First-principles data

1. Pt7Pd5Sc2Mg2 in I-42m: LDA (remark: doubtful: it includes the strain energy of another functional's geometry) formation energy referenced to the P4/mmm phases of MgScPd6 and MgScPt6 -3.932 meV/atom